DFT results

| formula | space group | case | theory | remark | result |
|---|---|---|---|---|---|
| MoP | P-6m2 | free-standing 1.75 nm thick (0001) film, 11 atomic layers, both faces Mo-terminated | RPBE on rescaled r2SCAN geometries | - | density of states at the Fermi level 0.548 states/(eV atom) |
| GB diffusion of Cu in fcc Au, Σ9 (221)[1-10] symmetric tilt boundary | - | - | GGA-PBEsol | the same calculation in r2SCAN missed its lab check | energy of the substitutional Cu above the most stable state of Cu there 0.00 eV; energy of the pair of substitutional Cu and a vacancy on Au sites above the most stable state of Cu there 0.58 eV; energy of the Cu interstitial or interstitialcy above the most stable state of Cu there 0.19 eV |
| amorphous InGaZnO<sub>4</sub> | - | O atom (bonded to 2 In, 1 Ga and 1 Zn; 3.08 Å from the defect) at an O vacancy holding two H (charge +2; as one H on metal and a hydroxyl; the missing O was bonded to 3 In and 1 Zn; nearest metals In at 2.0 Å, In at 2.3 Å, In at 2.4 Å, Zn at 2.4 Å and Zn at 3.0 Å) | LAK on r2SCAN geometries | such values missed their lab check; a learned potential made the glass | quadrupole coupling C_Q of ¹⁷O -2.89 MHz |
| t-ZrO<sub>2</sub> | - | chromium in an interstitial position | HSE | a lower state may be missing; less sure for a partly filled d or f shell; an unsure finite-size correction; a charge may not be stable; the host's gap may be too narrow; this method missed its lab check | transition level above valence band (+5/+4) 1.38 eV; transition level below conduction band (+5/+4) 4.35 eV |
| 4H-SiC | P6<sub>3</sub>mc | barium on the carbon site, on the 2b site with 4 Si neighbours at a mean 1.88 Å | HSE | - | distance from the Ba atom to its nearest neighbour, Si (charge +2) 2.74 Å; displacement of the Ba atom from the lattice site (charge +2) 0.03 Å; distance from the Ba atom to its nearest neighbour, Si (charge +1) 2.75 Å; displacement of the Ba atom from the lattice site (charge +1) 0.01 Å; distance from the Ba atom to its nearest neighbour, Si (charge 0) 2.76 Å; displacement of the Ba atom from the lattice site (charge 0) 0.06 Å |
| a free-standing (001) film of 6 cation layers cut from non-polar orthorhombic (Pbcn) HfO2 | - | indexed on a 4.9 × 5.7 × 5.2 Å cell, with 2 H2O taken up on each face per 28 Å² cell | one-shot HSE06 on r2SCAN+rVV10 orbitals and geometries | not checked against measurements; sensitive to the arrangement of H; the k-mesh can miss a band edge | ionisation energy (mean of both faces) 7.84 eV; electron affinity (mean of both faces) 1.30 eV; calculated band gap (counting any surface states) 6.54 eV |
| a-Si<sub>3</sub>N<sub>4</sub> surface bearing 4.3 NH<sub>2</sub> groups and 4.3 NH groups per nm² | - | reaction N-H* + HfI4 → N-HfI3* + HI at a full inhibitor layer of acetic acid (bound by AcOH + NH2* → C2H3O2* + NH3; 4.3 per nm²), 1.16 nm² cell | optB88-vdW//r2SCAN+rVV10 | not checked against measurements; its edge-sharing tetrahedra may be unusually reactive; one patch of a glass that a learned potential made; the slab has a lower form | transition-state energy (relative to the separated reactants) 0.38 eV; activation barrier (from the adsorbed state) 1.71 eV; shift of the transition-state energy by the inhibitor (inhibited less uninhibited surface, each at its best site) 1.70 eV; reaction energy (from the separated reactants to the adsorbed products) -0.20 eV; reaction energy (from the separated reactants to the separated products) -0.13 eV |
| corundum (Al<sub>2</sub>O<sub>3</sub>) | - | gold on the aluminum site, charge +2, atom: Al with 6 O at 1.80 to 2.10 Å, 2.8 Å from the defect | HSE06 ΔSCF on r2SCAN geometries | such values missed their lab check, which had only other elements | core-level Al 2p binding-energy shift (relative to the perfect crystal) 1.29 eV |
| non-crystalline SiOₓ of composition x = 1.5 (Si<sub>44</sub>O<sub>66</sub> cell) | - | reaction Si-O + H2O → Si-OH + H-O of one molecule with one Si-O bond, at one 1.63 Å bond picked for a low product, with the attacked Si bonded to 4 O, and the leaving O to 2 Si at an angle of 153° to the bond | rev-vdW-DF2 on r2SCAN+rVV10 geometries | the same calculation in r2SCAN+rVV10 missed its lab check on reaction energies; the glass is a bond-switching model | reaction energy (from the free gas and the empty glass, negative if favourable) -0.33 eV |
| amorphous multicomponent oxide with In, Ga and Zn cations in a mole ratio of 2:1:1 | - | O atom (bonded to 1 In and 2 Ga; 3.88 Å from the defect) at interstitial H (charge +1; as a hydroxyl; nearest metals In at 2.6 Å, In at 2.7 Å, In at 2.7 Å, Zn at 2.8 Å and Ga at 3.2 Å) | r²SCAN | such values missed their lab check; a learned potential made the glass | quadrupole coupling C_Q of ¹⁷O 5.24 MHz; field-gradient asymmetry η 0.61 |
| elementary step CHCH<sub>2</sub>CHC* + * → CCH<sub>2</sub>CHC* + H* on Ru(0001) | - | - | r2SCAN+rVV10//rev-vdW-DF2 | the same calculation in rev-vdW-DF2 missed its lab check | activation barrier from the adsorbed reactant 0.22 eV |
| Ga-doped wurtzite Al<sub>0.67</sub>Sc<sub>0.33</sub>N with Ga on 16.7% of cation sites | - | (0001) film at -3% biaxial strain, one quasi-random Al24Sc16Ga8N48 cell, single domain | r²SCAN | the same calculation in r2SCAN+rVV10 missed its lab check | piezoelectric constant d33,f of a clamped film (along its normal) 4.10 pm/V |
| the reaction Ru(Me-amd)2(CO)2(g) + 3 [Al(N(CH3)2)3]2(g) → RuAl6(s) + 2 CH3CHNCH3(g) + 9 HN(CH3)2(g) + 9 CH3NCH2(g) + CH2NH(g) + HCN(g) + 2 CO(g) | - | Me-amd: N,N'-dimethylacetamidinate | optB88-vdW//rev-vdW-DF2 | this method missed its lab check, putting depositions too far uphill | electronic reaction energy 25.19 eV; reaction free energy with each gas at 1 bar (200 °C) 7.79 eV; reaction free energy with each gas at 1 bar (300 °C) 4.48 eV; reaction free energy with each gas at 1 bar (400 °C) 1.20 eV |
| the gas-phase reaction BMe2(CH2tBu) → BMe2 + CH2tBu | - | - | a collision-limit estimate on ωB97M(2)//PBE0-D3(BJ) | not checked against measurements | log10 of an upper bound on the high-pressure rate constant in s⁻¹ (200 °C) -25.9; log10 of an upper bound on the high-pressure rate constant in s⁻¹ (300 °C) -17.8; log10 of an upper bound on the high-pressure rate constant in s⁻¹ (400 °C) -12.1 |
| two-atom system of uncharged Pd and Sb in free space | - | lowest electronic state found, classical scattering by the repulsive part of the potential, by centre-of-mass energy | scalar-relativistic CCSD(T) | not checked against measurements | momentum-transfer cross section (at 100 eV) 5.33 Å²; momentum-transfer cross section (at 300 eV) 3.51 Å² |
| MeSH adsorbed on amorphous SiO2 with 2.1 OSiMe3 and 2.1 OH per nm² | - | coverage 0.69 per nm², intact | RPBE-D3//r2SCAN+rVV10 | not checked against measurements; distant slab atoms move, so it may depend on the cell's size; one small patch, and a learned potential made the glass; the surface is metastable, as it has a lower form | adsorption energy (negative if bound) -0.49 eV |
| Cu<sub>3</sub>Al | Pmmn | antisite disorder, long-range order parameter 0.75, where 1 is ordered and 0 random | GGA-PBEsol | - | density 7.52 g/cm³; volume change from the perfect crystal with as many sites (uncertain by 0.5 points or more) 0.8 % |
| AuAl<sub>2</sub> | Fm-3m | fluorite-type structure, in tension along [111], other stresses relaxed | r²SCAN | - | strain energy (at 15% tensile strain) 144.0 meV/atom; strain energy (at 17.5% tensile strain) 185.9 meV/atom; strain energy (at 20% tensile strain) 230.3 meV/atom; strain energy (at 22.5% tensile strain) 275.4 meV/atom; strain energy (at 25% tensile strain) 319.8 meV/atom; strain energy (at 27.5% tensile strain) 362.0 meV/atom |
| polar orthorhombic HfO<sub>2</sub> (space group 29) with cation-site Ca at 3.12% and compensating O vacancies on 1.56% of the O sublattice | - | clamped to the polar phase's (111) plane at +2% biaxial strain, in its own lowest orientation, one quasi-random Hf31CaO63 cell | r2SCAN+rVV10 | - | volume per cation site 34.04 Å³; mean in-plane stress (positive if tensile) 6.7 GPa |
| fluorite CoSi2(211) with a flat, clean surface | - | primitive surface cell | r²SCAN | - | relaxation of the top interlayer spacing (negative if it contracts) -12.3 % |
| reactant complex of the gas-phase reaction HfCpCl3 + SiH(NH2)3 → HfHCpCl2 + SiCl(NH2)3 | - | singlet; second reactant: a molecular model of a hydride on nitride; surface modeled: silicon nitride | ωB97X-D3(BJ) | - | Hf-Cl distance (bond that the reaction breaks) 2.48 Å; Hf-Cl Mayer bond order (bond that the reaction breaks) 0.86; Si-H distance (bond that the reaction breaks) 1.52 Å; Si-H Mayer bond order (bond that the reaction breaks) 0.73; Hf-H distance (bond that the reaction forms) 2.23 Å; Hf-H Mayer bond order (bond that the reaction forms) 0.23 |
| beta-Ga<sub>2</sub>O<sub>3</sub> | C2/m | oxygen monovacancy adjacent to carbon on the oxygen site, charge +2, on the O site with 4 Ga at 1.87 to 2.08 Å and the O site with 3 Ga at 1.84 to 1.94 Å, atom: O with 1 C at 1.57 Å and 2 Ga at 1.94 to 1.96 Å, 1.6 Å from the defect | r²SCAN | - | Bader charge of O (ground state) -1.17 e; change in the Bader charge of O (from the perfect crystal) 0.13 e |
| decomposition step of surface-bound cyclic CCCH(O)CHCHCH to cyclic CCCCH(O)CHCH plus adsorbed H on Mo(321) | - | - | rev-vdW-DF2 | not checked against measurements | reaction energy (each species adsorbed separately) 0.00 eV |
| electron-induced dipolar dissociation of gaseous RhHF<sub>2</sub> into H⁻ and RhF<sub>2</sub>⁺ | - | - | r2SCAN-D4//ωB97X-D3(BJ) | not checked against measurements | thermochemical threshold energy at 0 K 12.22 eV |
| an NbOI2-type monolayer of NbOCl2 | - | at +2% strain along the halogen-bridged axis with the other axis held, uniform polarization reversal at fixed lattice | r2SCAN+rVV10 | not checked against measurements | switching barrier 18.91 meV per 8-atom cell |
| C-type Y<sub>2</sub>O<sub>3</sub> | - | nitrogen on the oxygen site, charge +2, spin 1/2, about C1 symmetry, nucleus: Y with 6 O at 2.16 to 2.56 Å, 3.43 Å from the atom with the most spin, mean of 2 alike | DD-PBE0 on HSE06 geometries | - | net spin on the atom (in its Voronoi cell) 0.004 electrons |
| LaIr<sub>3</sub>Ge<sub>2</sub> | P6/mmm | r2SCAN structure | r2SCAN + Boltzmann transport with a constant mean free path | this method missed its lab check; so anisotropic that a polycrystal's value can lie far from the mean | apparent carrier density from the size of the mean Hall coefficient at 295 K 2.78 ×10²² cm⁻³; Hall mobility at 295 K per nm of mean free path 1.33 cm²/(V s) |
| H-saturated Si(100)-2×1 (two H per dimer, one on each Si) | - | band of the antisymmetric C-H stretch of CH3 bonded to Si (6 modes per cell) at the reacting site after the step Si-H* + SiMe3(NMe2) → Si-SiMe3* + HNMe2, 1.2 nm² cell | r2SCAN+rVV10 | the product may have lower forms | mean length of the stretching bonds 1.093 Å; Cartesian force constant between the bond's two atoms (along the bond) 30.2 eV/Å² |
| bare (0001)-oriented cobalt surface | - | surface Co atom (bonded to 9 Co, and to N and 3 Si of the adsorbate; level with the adsorbate-free surface's top heavy atom) beside reacted trisilylamine (split into H8NSi3 (on Co) and H (on Co)), coverage 1.19 per nm² | RPBE ΔSCF on r2SCAN+rVV10 geometries | its lab check passed, but had no case like this; its calibration, in a metal, may not carry over; other products may be lower; about the mean of a spin-split line | core-level Co 2p3/2 binding energy (from the Fermi level, calibrated to one measured line) 778.28 eV |
| amorphous Ta<sub>2</sub>O<sub>5</sub> with 4.7 OH per 100 Å² of surface | - | reaction O-[C5H13O2Si]* + MoO2Cl2 → O-MoO2Cl* + [C5H13O2Si]Cl at a full inhibitor layer of trimethoxy(propyl)silane (bound by Si(nPr)(OMe)3 + H* → SiC5H13O2* + CH4O; 1.6 per nm²), less one molecule per cell,, 1.27 nm² cell | optB88-vdW//r2SCAN+rVV10 | not checked against measurements; an unconfirmed saddle; one patch of a glass that a learned potential made; the slab has a lower form | transition-state energy (relative to the separated reactants) 0.83 eV; activation barrier (from the adsorbed state) 2.00 eV |
| gaseous SnMe3(CH2SiMe3) | - | name: trimethyl(trimethylsilylmethyl)tin | PBE0-D3(BJ)//ωB97X-D3(BJ) | not checked against measurements | vertical ionization energy 8.78 eV; adiabatic ionization energy 8.08 eV |
| electron-induced dipolar dissociation of gaseous BH<sub>2</sub>(SiH<sub>3</sub>) into H⁻ and BH(SiH<sub>3</sub>)⁺ | - | - | ωB97M-V//ωB97X-D3(BJ) | not checked against measurements | thermochemical threshold energy at 0 K 11.02 eV |